Simulation summary

Compound & Space group & Method & 11 component of the elastic stiffness tensor in Voigt notation [GPa] & 12 component of the elastic stiffness tensor in Voigt notation [GPa] & 13 component of the elastic stiffness tensor in Voigt notation [GPa] & 22 component of the elastic stiffness tensor in Voigt notation [GPa] & 23 component of the elastic stiffness tensor in Voigt notation [GPa] & 33 component of the elastic stiffness tensor in Voigt notation [GPa] \\
\hline
CrAu$_5$ & Cmmm & r²SCAN & 177 & 122 & 126 & 172 & 141 & 171 \\